Relaxed structures from a DFT study of SiHI2 adsorbed on Si-terminated tetragonal MoSi2(112) precovered with 4.0 N(CH3)2 per nm²

They can include metastable forms and reference structures, such as a clean host or a free molecule. Learned potentials proposed many of the starting structures, and made any amorphous part.

A slab (C10H31I2Mo24N5Si61), relaxed in rev-vdW-DF2 with the first 48 atoms held:
133
Lattice="12.8556 0 0 -3.222 9.6417 0 0 0 25" pbc="T T F"
Si 3.178 3.18 6
Si 9.606 3.18 6
Si -0.039 6.394 6
Si 6.389 6.394 6
Si 3.172 9.608 6
Si 9.6 9.608 6
Si 5.609 2.397 6.673
Si 12.036 2.397 6.673
Si 2.392 5.611 6.673
Si 8.82 5.611 6.673
Si -0.825 8.825 6.673
Si 5.603 8.825 6.673
Mo 1.581 1.583 7.321
Mo 8.009 1.583 7.321
Mo 4.793 4.797 7.321
Mo 11.22 4.797 7.321
Mo 1.576 8.011 7.321
Mo 8.004 8.011 7.321
Si 3.982 0.769 7.968
Si 10.41 0.769 7.968
Si 0.765 3.983 7.968
Si 7.193 3.983 7.968
Si 3.977 7.197 7.968
Si 10.404 7.197 7.968
Si 3.196 3.199 8.641
Si 9.624 3.199 8.641
Si -0.02 6.413 8.641
Si 6.407 6.413 8.641
Si 3.191 9.627 8.641
Si 9.619 9.627 8.641
Mo 5.597 2.385 9.289
Mo 12.024 2.385 9.289
Mo 2.38 5.599 9.289
Mo 8.808 5.599 9.289
Mo -0.836 8.813 9.289
Mo 5.591 8.813 9.289
Si 1.57 1.571 9.937
Si 7.997 1.571 9.937
Si 4.781 4.785 9.937
Si 11.209 4.785 9.937
Si 1.564 7.999 9.937
Si 7.992 7.999 9.937
Si 4 0.787 10.609
Si 10.428 0.787 10.609
Si 0.784 4.001 10.609
Si 7.212 4.001 10.609
Si 3.995 7.215 10.609
Si 10.423 7.215 10.609
Mo 3.193 3.206 11.245
Mo 9.623 3.197 11.245
Mo 3.193 9.622 11.239
Mo 9.62 9.619 11.247
Mo -0.019 6.419 11.265
Mo 6.413 6.412 11.265
Si 5.619 2.406 11.864
Si 12.045 2.406 11.865
Si 2.395 5.619 11.873
Si 8.83 5.611 11.885
Si -0.829 8.833 11.869
Si 5.601 8.839 11.867
Si 8.017 7.999 12.733
Si 1.573 1.56 12.786
Si 7.998 1.556 12.769
Si 4.797 4.801 12.768
Si 11.218 4.788 12.756
Si 1.576 8.005 12.75
Mo 4.017 0.808 13.102
Mo 10.457 0.799 13.123
Mo 0.778 4.004 13.133
Mo 7.214 3.995 13.134
Mo 4.009 7.229 13.133
Mo 10.439 7.217 13.165
Si 9.607 3.108 13.826
Si 3.177 3.17 13.805
Si 9.595 9.55 13.834
Si 3.156 9.558 13.827
Si -0.017 6.374 13.856
Si 6.414 6.355 13.859
Si 5.809 8.78 14.436
Si -0.664 2.343 14.498
Si 5.747 2.33 14.498
Si 9.024 5.406 14.481
Si 2.495 5.588 14.491
Si -0.664 8.844 14.472
H 3.194 1.61 16.021
N 5.528 8.992 16.13
H 9.598 1.276 16.189
H 1.448 1.405 16.205
N -0.609 2.336 16.236
N 5.727 2.364 16.241
N 2.489 5.613 16.242
N -0.658 9.231 16.172
H 0.348 4.208 16.256
H 6.418 4.361 16.283
H 1.342 7.381 16.374
H 11.578 0.351 16.505
C 2.424 1.005 16.515
H 3.759 3.947 16.454
H 4.686 7.094 16.453
H 4.999 0.41 16.608
H 7.871 1.234 16.552
C 8.819 0.69 16.691
Si 9.452 5.409 16.844
H 3.584 8.454 16.774
C 6.32 3.489 16.947
H -0.964 7.31 16.941
C 4.633 8.115 16.856
C 0.015 3.433 16.959
H 10.874 5.833 16.951
C 1.704 6.558 17.009
C 11.948 1.2 17.094
C 3.269 4.718 17.067
C 5.402 1.276 17.151
C -1.084 8.353 17.244
H 7.314 3.225 17.336
H 0.895 3.07 17.522
H 0.829 6.067 17.479
H -2.141 8.507 17.525
H 0.002 0.875 17.63
H 2.533 1.127 17.604
H 4.055 5.269 17.619
H 6.295 0.958 17.718
H -0.682 3.875 17.689
H 9.046 0.643 17.769
H 5.7 3.774 17.815
H 2.635 4.211 17.819
H 2.305 7 17.824
I 8.017 7.212 17.792
H 11.197 1.463 17.855
H 4.656 1.608 17.895
H 4.907 8.089 17.927
H -0.463 8.523 18.145
I 9.513 3.756 18.784

A slab (C10H31I2Mo24N5Si61), relaxed in rev-vdW-DF2 with the first 48 atoms held:
133
Lattice="12.8556 0 0 -3.222 9.6417 0 0 0 25" pbc="T T F"
Si 3.178 3.18 6
Si 9.606 3.18 6
Si -0.039 6.394 6
Si 6.389 6.394 6
Si 3.172 9.608 6
Si 9.6 9.608 6
Si 5.609 2.397 6.673
Si 12.036 2.397 6.673
Si 2.392 5.611 6.673
Si 8.82 5.611 6.673
Si -0.825 8.825 6.673
Si 5.603 8.825 6.673
Mo 1.581 1.583 7.321
Mo 8.009 1.583 7.321
Mo 4.793 4.797 7.321
Mo 11.22 4.797 7.321
Mo 1.576 8.011 7.321
Mo 8.004 8.011 7.321
Si 3.982 0.769 7.968
Si 10.41 0.769 7.968
Si 0.765 3.983 7.968
Si 7.193 3.983 7.968
Si 3.977 7.197 7.968
Si 10.404 7.197 7.968
Si 3.196 3.199 8.641
Si 9.624 3.199 8.641
Si -0.02 6.413 8.641
Si 6.407 6.413 8.641
Si 3.191 9.627 8.641
Si 9.619 9.627 8.641
Mo 5.597 2.385 9.289
Mo 12.024 2.385 9.289
Mo 2.38 5.599 9.289
Mo 8.808 5.599 9.289
Mo -0.836 8.813 9.289
Mo 5.591 8.813 9.289
Si 1.57 1.571 9.937
Si 7.997 1.571 9.937
Si 4.781 4.785 9.937
Si 11.209 4.785 9.937
Si 1.564 7.999 9.937
Si 7.992 7.999 9.937
Si 4 0.787 10.609
Si 10.428 0.787 10.609
Si 0.784 4.001 10.609
Si 7.212 4.001 10.609
Si 3.995 7.215 10.609
Si 10.423 7.215 10.609
Mo -0.017 6.393 11.249
Mo 3.181 3.207 11.272
Mo 9.635 3.196 11.256
Mo 6.412 6.414 11.256
Mo 3.188 9.627 11.263
Mo 9.617 9.626 11.251
Si 12.043 2.411 11.833
Si 5.618 2.399 11.869
Si 2.38 5.617 11.886
Si 8.828 5.614 11.879
Si -0.819 8.836 11.87
Si 5.596 8.829 11.86
Si 1.588 1.562 12.737
Si 4.817 4.8 12.728
Si 11.23 4.788 12.738
Si 8.013 8.003 12.716
Si 8.003 1.571 12.76
Si 1.59 8.002 12.786
Mo 4.012 0.8 13.149
Mo 10.427 0.785 13.115
Mo 7.224 4.003 13.115
Mo 4.013 7.219 13.129
Mo 10.44 7.222 13.145
Mo 0.797 4.001 13.232
Si 3.242 3.155 13.829
Si 9.615 3.152 13.828
Si 6.431 6.336 13.847
Si -0.006 6.382 13.805
Si 9.632 9.528 13.837
Si 3.205 9.579 13.863
Si -0.713 2.184 14.265
Si 5.817 8.674 14.402
Si 5.767 2.356 14.493
Si 2.745 5.481 14.537
Si 9.046 5.474 14.516
Si -0.619 8.762 14.498
N 0.179 3.188 15.446
H 1.442 1.507 15.729
H -1.302 4.672 15.768
H 1.895 7.718 15.8
H 5.207 4.726 16.088
C 1.205 2.461 16.214
N 5.731 2.665 16.213
N -0.746 8.773 16.232
H 2.121 3.054 16.287
C -0.464 4.204 16.298
N 8.937 5.464 16.27
N 2.599 5.775 16.26
H -2.012 7.096 16.335
H 8.411 7.502 16.284
H 3.684 0.827 16.44
H 6.923 4.425 16.386
H 8.387 1.199 16.535
H 0.277 4.975 16.55
H 9.505 3.457 16.625
C 5.913 4.063 16.614
Si 5.867 9.523 16.614
C 2.039 7.057 16.666
H 5.928 0.692 16.929
C 8.347 6.616 16.932
C -1.527 7.825 17
C 3.19 0.073 17.067
H 3.423 4.034 17.144
H 0.835 2.261 17.233
H -0.831 3.731 17.224
C 9.222 4.366 17.177
H 7.279 6.446 17.181
H 1.057 6.915 17.156
C 5.91 1.724 17.304
C 2.934 4.972 17.424
H 2.706 7.562 17.382
I 11.332 0.655 17.477
H -2.307 8.348 17.582
H 5.728 4.162 17.696
H -0.889 7.273 17.72
H 0.731 9.207 17.686
H 2.498 0.585 17.763
H 6.862 1.901 17.836
H 8.35 4.122 17.811
H 10.053 4.628 17.86
H 8.874 6.846 17.874
H 5.096 1.812 18.049
H 2.032 4.733 18.026
H 3.627 5.531 18.078
I 5.005 8.41 18.723

A slab (C10H31I2Mo24N5Si61), relaxed in rev-vdW-DF2 with the first 48 atoms held:
133
Lattice="12.8556 0 0 -3.222 9.6417 0 0 0 25" pbc="T T F"
Si 3.178 3.18 6
Si 9.606 3.18 6
Si -0.039 6.394 6
Si 6.389 6.394 6
Si 3.172 9.608 6
Si 9.6 9.608 6
Si 5.609 2.397 6.673
Si 12.036 2.397 6.673
Si 2.392 5.611 6.673
Si 8.82 5.611 6.673
Si -0.825 8.825 6.673
Si 5.603 8.825 6.673
Mo 1.581 1.583 7.321
Mo 8.009 1.583 7.321
Mo 4.793 4.797 7.321
Mo 11.22 4.797 7.321
Mo 1.576 8.011 7.321
Mo 8.004 8.011 7.321
Si 3.982 0.769 7.968
Si 10.41 0.769 7.968
Si 0.765 3.983 7.968
Si 7.193 3.983 7.968
Si 3.977 7.197 7.968
Si 10.404 7.197 7.968
Si 3.196 3.199 8.641
Si 9.624 3.199 8.641
Si -0.02 6.413 8.641
Si 6.407 6.413 8.641
Si 3.191 9.627 8.641
Si 9.619 9.627 8.641
Mo 5.597 2.385 9.289
Mo 12.024 2.385 9.289
Mo 2.38 5.599 9.289
Mo 8.808 5.599 9.289
Mo -0.836 8.813 9.289
Mo 5.591 8.813 9.289
Si 1.57 1.571 9.937
Si 7.997 1.571 9.937
Si 4.781 4.785 9.937
Si 11.209 4.785 9.937
Si 1.564 7.999 9.937
Si 7.992 7.999 9.937
Si 4 0.787 10.609
Si 10.428 0.787 10.609
Si 0.784 4.001 10.609
Si 7.212 4.001 10.609
Si 3.995 7.215 10.609
Si 10.423 7.215 10.609
Mo 3.19 9.62 11.243
Mo 3.19 3.2 11.259
Mo 9.617 3.188 11.254
Mo -0.026 6.414 11.266
Mo 6.402 6.408 11.253
Mo 9.614 9.618 11.25
Si 5.625 8.824 11.832
Si 5.598 2.387 11.866
Si 12.035 2.425 11.868
Si 2.397 5.612 11.866
Si -0.842 8.822 11.891
Si 8.829 5.602 11.963
Si 8.014 1.593 12.713
Si 4.795 4.81 12.727
Si 1.589 8.007 12.713
Si 8.025 8.01 12.713
Si 1.587 1.58 12.754
Si 11.21 4.795 12.755
Mo 4.009 0.784 13.115
Mo 0.806 4.011 13.149
Mo 7.188 3.978 13.106
Mo 4.014 7.234 13.145
Mo 10.441 0.818 13.157
Mo -2.416 7.235 13.207
Si 3.205 3.137 13.838
Si 0.005 6.361 13.823
Si 6.423 6.432 13.822
Si 3.135 9.615 13.809
Si 9.621 9.6 13.794
Si 9.627 3.201 13.851
Si 5.573 8.938 14.291
Si -0.67 2.392 14.506
Si 5.698 2.405 14.46
Si 2.565 5.554 14.481
Si -0.537 8.711 14.51
Si 8.274 5.14 15
N 9.611 6.406 15.276
H 11.052 4.862 15.608
H 8.214 7.986 15.66
H 1.493 1.027 16.077
C 10.693 5.778 16.09
N -0.751 2.344 16.246
H 5.739 5.487 16.228
N 2.688 5.581 16.223
H -1.34 6.485 16.188
C 9.057 7.484 16.153
H 10.933 0.603 16.304
H 2.926 7.673 16.272
N -0.65 8.858 16.258
H 9.858 8.208 16.359
H 4.996 0.086 16.471
H 2.543 3.498 16.525
H 0.323 4.131 16.522
Si 5.786 1.341 16.628
N 7.685 4.769 16.601
C 2.08 0.465 16.818
H 0.461 7.143 16.804
C 3.13 6.793 16.896
C 11.434 1.299 16.992
C 2.883 4.403 17.046
C -0.16 3.341 17.115
C 6.439 5.349 17.069
H 10.331 5.544 17.102
H 4.213 6.78 17.115
H 8.71 7.056 17.111
H 2.899 1.114 17.18
H 9.282 3.541 17.225
I 8.045 0.346 17.25
H 3.947 4.267 17.299
C -0.021 8.018 17.264
H 12.15 0.732 17.617
H 6.576 6.338 17.56
H 1.429 0.256 17.69
H 10.673 1.726 17.668
C 8.447 4.114 17.653
H 0.593 2.884 17.784
H -0.93 3.805 17.762
H 5.965 4.677 17.802
H 0.755 8.573 17.821
H 2.6 6.915 17.858
H 2.327 4.487 17.998
H -0.766 7.665 18.007
H 7.801 3.411 18.205
H 8.856 4.83 18.398
I 5.06 2.057 18.985

A slab (C10H31I2Mo24N5Si61), relaxed in rev-vdW-DF2 with the first 48 atoms held:
133
Lattice="12.8556 0 0 -3.222 9.6417 0 0 0 25" pbc="T T F"
Si 3.178 3.18 6
Si 9.606 3.18 6
Si -0.039 6.394 6
Si 6.389 6.394 6
Si 3.172 9.608 6
Si 9.6 9.608 6
Si 5.609 2.397 6.673
Si 12.036 2.397 6.673
Si 2.392 5.611 6.673
Si 8.82 5.611 6.673
Si -0.825 8.825 6.673
Si 5.603 8.825 6.673
Mo 1.581 1.583 7.321
Mo 8.009 1.583 7.321
Mo 4.793 4.797 7.321
Mo 11.22 4.797 7.321
Mo 1.576 8.011 7.321
Mo 8.004 8.011 7.321
Si 3.982 0.769 7.968
Si 10.41 0.769 7.968
Si 0.765 3.983 7.968
Si 7.193 3.983 7.968
Si 3.977 7.197 7.968
Si 10.404 7.197 7.968
Si 3.196 3.199 8.641
Si 9.624 3.199 8.641
Si -0.02 6.413 8.641
Si 6.407 6.413 8.641
Si 3.191 9.627 8.641
Si 9.619 9.627 8.641
Mo 5.597 2.385 9.289
Mo 12.024 2.385 9.289
Mo 2.38 5.599 9.289
Mo 8.808 5.599 9.289
Mo -0.836 8.813 9.289
Mo 5.591 8.813 9.289
Si 1.57 1.571 9.937
Si 7.997 1.571 9.937
Si 4.781 4.785 9.937
Si 11.209 4.785 9.937
Si 1.564 7.999 9.937
Si 7.992 7.999 9.937
Si 4 0.787 10.609
Si 10.428 0.787 10.609
Si 0.784 4.001 10.609
Si 7.212 4.001 10.609
Si 3.995 7.215 10.609
Si 10.423 7.215 10.609
Mo 3.198 3.198 11.235
Mo -0.014 6.415 11.247
Mo 3.189 9.625 11.232
Mo 9.621 3.196 11.251
Mo 6.403 6.411 11.261
Mo 9.621 9.626 11.271
Si 5.61 2.404 11.85
Si 12.033 2.412 11.882
Si 2.405 5.626 11.876
Si 8.824 5.628 11.879
Si -0.834 8.83 11.882
Si 5.628 8.811 11.879
Si 1.581 1.566 12.733
Si 7.998 1.584 12.712
Si 1.573 7.983 12.73
Si 4.795 4.784 12.763
Si 11.217 4.781 12.756
Si 7.992 8.009 12.8
Mo 4.014 0.8 13.126
Mo 10.427 0.806 13.138
Mo 0.815 4.017 13.123
Mo 7.218 3.999 13.123
Mo 10.434 7.209 13.145
Mo 4.017 7.237 13.163
Si 3.168 3.114 13.803
Si 9.606 3.143 13.834
Si -0.021 6.318 13.822
Si 3.091 9.589 13.777
Si 6.385 6.376 13.869
Si 9.61 9.546 13.876
Si 5.693 2.447 14.45
Si -0.555 2.283 14.482
Si 2.672 5.497 14.523
Si 8.936 5.501 14.454
Si -0.491 8.619 14.503
Si 5.439 9.189 14.505
H -0.731 4.684 15.901
N 8.322 0.048 16.143
H 10.014 1.287 16.188
N 5.585 2.464 16.174
N -0.675 2.592 16.202
N -0.417 8.612 16.25
N 2.78 5.306 16.254
H 1.628 0.697 16.407
H 4.28 0.827 16.357
H 1.434 3.69 16.42
H 7.076 3.926 16.377
H 0.926 6.999 16.416
H 3.243 8.72 16.403
H 10.622 3.964 16.549
H 4.33 6.712 16.458
C -1.123 3.914 16.584
C 9.111 1.088 16.775
Si 9.181 5.946 16.82
C 4.544 1.752 16.889
H 8.531 2.026 16.853
H 12.197 0.624 16.964
H 3.628 2.36 16.988
C 6.274 3.461 16.97
H 10.494 6.642 16.979
C 3.979 9.304 16.975
C -1.253 9.498 17.029
C 1.965 4.414 17.054
C 3.635 6.134 17.081
C 0.308 7.649 17.052
I 7.475 7.7 17.246
C 12.213 1.661 17.318
H 5.597 4.264 17.311
H 6.707 0.564 17.362
H -2.141 8.973 17.43
H -0.818 4.155 17.613
H 1.222 4.98 17.646
H -0.375 7.011 17.649
H 3.04 6.824 17.707
H 9.402 0.792 17.801
H 2.596 3.867 17.777
H 4.225 5.506 17.772
H 0.979 8.17 17.765
H 4.314 8.701 17.84
H 2.528 0.272 17.889
H 4.884 1.491 17.908
H 0.268 1.815 17.929
H 6.723 3.002 17.867
H 11.347 1.809 17.982
I 9.085 4.624 19.008

A slab (C10H30Mo24N5Si60), relaxed in rev-vdW-DF2 with the first 48 atoms held:
129
Lattice="12.8556 0 0 -3.222 9.6417 0 0 0 25" pbc="T T F"
Si 3.178 3.18 6
Si 9.606 3.18 6
Si -0.039 6.394 6
Si 6.389 6.394 6
Si 3.172 9.608 6
Si 9.6 9.608 6
Si 5.609 2.397 6.673
Si 12.036 2.397 6.673
Si 2.392 5.611 6.673
Si 8.82 5.611 6.673
Si -0.825 8.825 6.673
Si 5.603 8.825 6.673
Mo 1.581 1.583 7.321
Mo 8.009 1.583 7.321
Mo 4.793 4.797 7.321
Mo 11.22 4.797 7.321
Mo 1.576 8.011 7.321
Mo 8.004 8.011 7.321
Si 3.982 0.769 7.968
Si 10.41 0.769 7.968
Si 0.765 3.983 7.968
Si 7.193 3.983 7.968
Si 3.977 7.197 7.968
Si 10.404 7.197 7.968
Si 3.196 3.199 8.641
Si 9.624 3.199 8.641
Si -0.02 6.413 8.641
Si 6.407 6.413 8.641
Si 3.191 9.627 8.641
Si 9.619 9.627 8.641
Mo 5.597 2.385 9.289
Mo 12.024 2.385 9.289
Mo 2.38 5.599 9.289
Mo 8.808 5.599 9.289
Mo -0.836 8.813 9.289
Mo 5.591 8.813 9.289
Si 1.57 1.571 9.937
Si 7.997 1.571 9.937
Si 4.781 4.785 9.937
Si 11.209 4.785 9.937
Si 1.564 7.999 9.937
Si 7.992 7.999 9.937
Si 4 0.787 10.609
Si 10.428 0.787 10.609
Si 0.784 4.001 10.609
Si 7.212 4.001 10.609
Si 3.995 7.215 10.609
Si 10.423 7.215 10.609
Mo 3.199 3.193 11.245
Mo 6.408 6.412 11.249
Mo 9.622 3.197 11.251
Mo -0.027 6.417 11.251
Mo 3.194 9.625 11.257
Mo 9.623 9.622 11.259
Si 8.826 5.625 11.847
Si 5.616 2.4 11.864
Si 12.037 2.409 11.872
Si 2.399 5.617 11.863
Si -0.826 8.834 11.881
Si 5.607 8.832 11.869
Si 11.228 4.774 12.744
Si 1.589 8.001 12.744
Si 1.594 1.569 12.752
Si 8.007 1.572 12.767
Si 4.785 4.772 12.758
Si 7.995 8.016 12.752
Mo 4.027 0.796 13.146
Mo 10.441 0.797 13.13
Mo 0.805 4.015 13.126
Mo 7.226 4.015 13.145
Mo 3.999 7.207 13.123
Mo 10.431 7.227 13.162
Si 3.185 3.129 13.828
Si -0.007 6.349 13.82
Si 6.369 6.375 13.822
Si 3.203 9.558 13.844
Si 9.621 3.111 13.851
Si 9.615 9.579 13.85
Si 8.965 5.541 14.29
Si -0.588 2.338 14.465
Si 5.74 2.381 14.485
Si 2.608 5.509 14.484
Si -0.518 8.686 14.504
Si 5.748 8.754 14.484
N 5.784 2.4 16.225
N -0.798 2.5 16.194
H -0.225 4.522 16.198
N 2.606 5.517 16.225
N 5.844 8.76 16.236
H 2.097 1.115 16.268
H 7.009 4.106 16.304
H 7.431 7.374 16.326
H 3.176 7.536 16.26
N -0.677 8.695 16.253
H 7.732 0.732 16.45
H 11.25 0.573 16.465
H 4.618 0.656 16.459
H 2.042 3.504 16.505
H -0.33 6.647 16.588
H 10.949 4.233 16.735
C -0.868 3.835 16.764
H 0.808 0.077 16.935
C 1.908 0.209 16.864
C 11.236 1.565 16.936
H 10.181 1.907 16.968
C 6.471 3.43 16.983
C 2.977 6.712 16.96
H -1.986 7.18 17.011
C -0.915 7.477 17.008
C 6.674 7.832 16.981
C 5.051 1.467 17.062
C 2.427 4.36 17.079
C 5.002 9.601 17.061
H 6.085 7.015 17.447
H 4.23 1.974 17.603
H 5.758 4.032 17.58
H 3.385 4.065 17.55
H 3.889 6.542 17.567
H 2.166 7.023 17.649
H 4.215 9.021 17.581
H 7.201 2.983 17.686
H 8.82 0.469 17.841
H 5.718 1.019 17.822
H -0.541 3.822 17.82
H 7.21 8.361 17.793
H 2.296 0.372 17.887
H 1.712 4.577 17.894
H 11.598 1.476 17.977
H -0.597 7.62 18.057
